Calculated properties

cubic In3AlAs4 (P-43m), F at the As position (FAs), ordered phase of the alloy
functional: DD-RSH-CAM
highest stable defect charge state: 2 e
lowest stable charge state: 0.00 e

zeta-Nb2O5, S at the O position (SO), site 8f (2 × Nb, mean bond length 1.94 Å)
functional: r2SCAN with HSE06 band edges
remark: a further charge may be stable
highest stable defect charge state: 6 e
lowest stable charge state: 0.00 e

2H-WSe2, Ag in an interstitial position (Ag(i))
functional: HSE06
remark: a lower state may be missing; this method missed its lab check
highest stable defect charge state: 1 e
lowest stable charge state: 0.00 e

h-BN (P63/mmc), interstitial F
functional: HSE06
remark: a lower state may be missing; a further charge may be stable; this method missed its lab check
highest stable defect charge state: 0.00 e
lowest stable charge state: -1 e

HfZrO4 (Cmmm), La on Hf's site
functional: DD-RSH-CAM
remark: a lower state may be missing; the carriers may be the host's own; a charge may not be stable; a further charge may be stable; this method missed its lab check
highest stable defect charge state: 1 e

wurtzite InN (P63mc), Co on In's site
functional: HSE06
remark: a charge may not be stable; this method missed its lab check
highest stable defect charge state: 1 e
lowest stable charge state: 0.00 e

wurtzite BeO (P63mc), Ti on Be's site
functional: HSE06
remark: a further charge may be stable; this method missed its lab check
highest stable defect charge state: 2 e
lowest stable charge state: -4 e

2H-WS2 (P63/mmc), Hf on W's site
functional: HSE06
highest stable defect charge state: 0.00 e
lowest stable charge state: -2 e

rhombohedral ZnInGaO4 (R3m), F in an interstitial position (F(i))
functional: HSE06
remark: a lower state may be missing; a further charge may be stable; this method missed its lab check
highest stable defect charge state: 1 e
lowest stable charge state: -1 e

rhombohedral Pb2ZrTiO6 (R3m), N in an interstitial position (N(i))
functional: HSE06
remark: a lower state may be missing; a further charge may be stable; this method missed its lab check
highest stable defect charge state: 3 e

CdI2-type HfS2, Al at the Hf position (AlHf)
functional: DD-RSH-CAM
remark: a lower state may be missing; a further charge may be stable; this method missed its lab check
highest stable defect charge state: 1 e
lowest stable charge state: -1 e

tetragonal GeSi3 (P-4m2), Br at the Ge position (BrGe), ordered phase of the alloy
functional: DD-RSH-CAM
remark: a charge may not be stable; a further charge may be stable; this method missed its lab check
highest stable defect charge state: 1 e